Simulation summary

Crystal & Space group & System & Method & Remark & Result \\
\hline
the reaction AlCl2* + CuCl* → AlCl3* + Cu* on Al/Cu-terminated θ-CuAl2(101) & - & - & harmonic transition-state theory on rev-vdW-DF2 & this method missed its lab check on barriers; only an estimate, as no saddle converged & 200 °C forward rate constant per site at unit coverages, log10(k/s⁻¹) 8.0; 300 °C forward rate constant per site at unit coverages, log10(k/s⁻¹) 8.8; 400 °C forward rate constant per site at unit coverages, log10(k/s⁻¹) 9.3; log10 of the reverse rate constant in s⁻¹ at 300 °C, per site at unit coverages 7.5 \\
non-crystalline In–Ga–Zn oxide with [In]:[Ga]:[Zn] = 2:3:1 & - & O atom (bonded to 1 In and 2 Ga at 1.82 to 2.22 Å), defect-free, quenched sample 3 & r2SCAN with semicore states & such values missed their lab check; a learned potential made the glass & ¹⁷O QCC (C_Q) 5.10 MHz \\
pristine p(2×2)-reconstructed Ge(100) with buckled dimers & - & Cl atom (in Cl3Ti; bonded to Ti; Cl-Ti 2.19 Å) of the adsorbed product of the step TiCl4 → TiCl3* + Cl*, coverage 0.78 per nm² & PBEsol ΔSCF on r2SCAN+rVV10 geometries & its lab check passed, but had no case like this; the product may have lower forms; less sure, as electrons probably drifted into a level that the hole pulls down & Cl 2p3/2 core-level binding energy (CLBE, from the surface's pre-adsorption vacuum level, aligned to one measured peak) 203.82 eV \\
AlMe2(OiPr) adsorbed on bare β-Si3N4(0001) & - & coverage 0.67 per nm², reacted: split into Al (on N), 2 × CH3 (on Si) and C3H7O (on Si), 2 Al-C and 1 Al-O bonds opened & HSE06-D3//r2SCAN+rVV10 & not checked against measurements; counts from the monomer, though the vapour can be largely dimers; the surface is metastable, as it has a lower form; other products may be lower & E_ads for reactive adsorption from the gas phase (negative if exothermic) -8.29 eV \\
SiH3SiH2SiH2 adsorbed on Ru/Si-terminated CsCl-type RuSi(110) precovered with 2.1 tmm per nm² & - & 0.97 nm² cell, tmm: trimethylenemethane & RPBE//rev-vdW-DF2 & the same calculation in rev-vdW-DF2 missed its lab check on clean surfaces; the surface itself rearranges; an adsorbate has partly split & E_f (vs. SiH4(g), H2(g)) -1.46 eV; change in adsorption energy relative to the clean surface (positive = weaker binding) 0.45 eV \\
polar Pca2₁ phase of Hf0.5Zr0.5O2 with 6.25 cat.% Mg and 12.5 cat.% Ta & - & stress-free, one quasi-random Hf13Zr13Ta4Mg2O64 cell, uniform polarization reversal through the tetragonal structure & PBEsol & not checked against measurements; the tetragonal structure is distorted & polarization switching barrier 53.9 meV per formula unit; total energy change on polarization reversal with the dopant configuration frozen -7.6 meV per formula unit; c-axis spontaneous polarization, half the polarization change on switching 53.0 μC/cm2 \\
In3AlAs4 & #215 & K at the In position (K_In), an ordered alloy & r2SCAN+rVV10 with HSE06 band edges + a polaron self-interaction correction & spin-orbit coupling matters here, and is left out; may be too deep; a charge may not be stable & (-/2-) level relative to the valence band maximum 0.85 eV; (-/2-) level's depth below the conduction band minimum 0.19 eV \\
monoclinic zirconia & - & F at the O position paired with Ga at the Zr position (F_O–Ga_Zr), charge -1, spin 1/2, on the O site with 3 Zr at a mean 2.09 Å, about C1 symmetry, nucleus: O with 1 Ga at 2.04 Å and 3 Zr at 2.13 to 2.25 Å, 2.04 Å from the atom with the most spin & DD-PBE0 on HSE06 geometries & this charge is never the stable one & isotropic hyperfine parameter a for ¹⁷O -51.8 MHz; anisotropic ¹⁷O hyperfine coupling constant b (A∥ = a + 2b) -3.91 MHz; C_Q(¹⁷O) -2.11 MHz; Voronoi atomic spin population ρ 0.036 electrons \\